Simulation summary

(100)-oriented SrCa2Ga2 surface [I4/mmm, no. 139], 12.1 Å thick by vdW-DF -> work function Φ 1.8 eV